Computed values

crystal	symmetry	case	functional	remark	m$_e$* [mₑ]
2H-MoTe$_2$	P6$_3$/mmc, hexagonal	under biaxial strain of +1.5% in the (11$\bar{2}$0) plane	rVV10	doubtful	0.58
Sr$_2$LuBiO$_6$	C2/m, monoclinic	under biaxial strain of -1.6% in the (010) plane	r2SCAN	-	0.49
Cs$_4$RbCuSb$_2$	R$\bar{3}$m, rhombohedral	-	GLLB-SC	-	0.26
RbAlSe$_2$O$_8$	P$\bar{3}$m1, trigonal	at p = 4 GPa	PBEsol+D3	-	0.48